First-principles data

Within transition-state theory on r2SCAN+rVV10 (no better than guessing on published processes), the initial uptake of pentakis(dimethylamido)tantalum after the inhibitor acetylacetone (enol) (100 Pa; a full layer wherever it stays) on bare Ru(0001) versus amorphous SiO2 with 4.1 OH per nm² (precursor at 10 Pa) (remark: this method missed its lab check on sticking probabilities; first steps on ideal surfaces, not a film's selectivity; one patch of a glass that a learned potential made; the slab has a lower form; this approach missed its lab check on selectivity; uptake on Ru(0001) is rough) is found to have a log10 of the uptake rate on Ru(0001) over that on SiO2 (150 °C) of -9.8, a log10 of the uptake rate on Ru(0001) over that on SiO2 (250 °C) of -9.9 and a log10 of the uptake rate on Ru(0001) over that on SiO2 (350 °C) of -10.0.
Within ωB97M-V//ωB97X-D3(BJ), the gas-phase dissociation SiHEt2⁺ → SiEt2 + H⁺ (remark: not checked against measurements) is found to have a dissociation energy at 0 K of 9.77 eV.
Within ωB97M-V/C-PCM//B3LYP-D4, the reaction of aqueous HF with GeH(SiH3)(OH)-H (a cluster model of SiGe) that breaks the Ge-H bond (3 extra explicit H2O, [etchant] = 1 M, direct, adduct-free alternative to the lowest pathway found) (remark: this method missed its lab check; ωB97M-V's barriers for Ge and SiGe are far above those from measured etch rates) is found to have a Gibbs energy barrier at 25 °C (largest rise from the reactants or any minimum reached first) of 130.5 kJ/mol.
Within r2SCAN, a Ga atom (bonded to 5 O; 3.36 Å from the defect) at an O vacancy (charge +2; the missing O was bonded to 2 Ga and 1 Zn; nearest metals Ga at 2.1 Å, Ga at 2.7 Å, Zn at 2.7 Å, Ga at 3.4 Å and Zn at 3.9 Å) in non-crystalline InGaZnO4 formed by cooling at 270 kelvin per picosecond (remark: such values missed their lab check; a learned potential made the glass) is found to have a quadrupole coupling C_Q of ⁷¹Ga of 10.1 MHz and a field-gradient asymmetry η of 0.75.